Computed values

[CHGNet 0.3.0 (machine-learned potential)] LuO₃V perovskite(100) surface, 11.1 Å thick film: surface energy = 0.91 J/m2
[PBEsol+DMFT] CoNi₃Pt₂ [P3̄m1]: largest lasting moment of a d shell in the paramagnet = 1.629 μB, largest instantaneous moment of a d shell = 1.922 μB, mass enhancement of the quasiparticles = 3.366